monoclinic FeI2O6 in P21, #4 was studied in PBE+U, where its E_f equals -1.04 eV/atom.
LaI3 in P63/m was studied in DFT (PBE), where its cell volume per atom equals 41.4 A^3/atom.
Within MACE-MPA-0 (machine-learned potential), WC-type NNb (-2.4% biaxial strain in the (0001) plane) (remark: without LO-TO splitting) is found to have a maximum zone-center phonon frequency (no LO-TO splitting) of 588 cm^-1.
Within DFT (PBEsol), chalcopyrite MgP2Sn is found to have a cell volume per atom of 24.8 A^3/atom.
AlBNSb in R3m was studied in r2SCAN+D3(BJ), where its calculated bandgap equals 0.00 eV.
rhombohedral GaO6Y3 in R3, #146 was studied in DFT (PBEsol), where its cell volume per atom equals 12.9 A^3/atom.
NiAsSe3 in C2/m was studied in PBE+D2 (remark: doubtful: it includes the strain energy of another functional's geometry), where its E_f equals -0.08 eV/atom.
Within SevenNet-0 (machine-learned potential), SrCaCr2O4 in I4/mmm (remark: not the ground state) is found to have a cell volume per atom of 13.7 A^3/atom.
Within DFT (PBE), lithium niobate-type FeO3Ti (+0.8% uniaxial strain along [0001]) is found to have a ⟨ε⊥⟩ of -0.269 %.
Pb2Nb2O7 in Fd-3m (-0.8% biaxial strain in the (001) plane) was studied in DFT (PBE), where its E(ε) − E(0) equals 1.597 meV atom⁻¹ and its direction-averaged in-plane stress σip (positive for tension) equals -2.031 GPa.
Within r2SCAN+rVV10, VSnS4 in P3m1 (+1% biaxial strain in the (0001) plane) is found to have a magnetic moment of 0.17 Bohr magnetons per atom.
Within DFT (PBEsol), monoclinic GeO8Si2Zr in C2, #5 is found to have a cell volume per atom of 17.2 A^3/atom.
Within DFT (LDA), rhombohedral Ge2O6SnZr in R3m, #160 (+2% biaxial strain in the (10-10) plane) is found to have an electron effective mass of 0.76 m_0.
rhombohedral GaIn3S6 in R3, #146 (+1.5% uniaxial strain along [11-20]) was studied in PBE+D3, where its calculated Eg^dir equals 0.331 eV.
4H-CSi was studied in DFT (r2SCAN) (remark: doubtful: it includes the strain energy of another functional's geometry), where its E_f equals -0.36 eV/atom. In experiments on it, the formation enthalpy is -0.345 eV/atom (4H).
Within PET-OMat-S (machine-learned potential), hexagonal CrN2Nb in P-6m2, #187 is found to have a bulk modulus B0 of 264 GPa.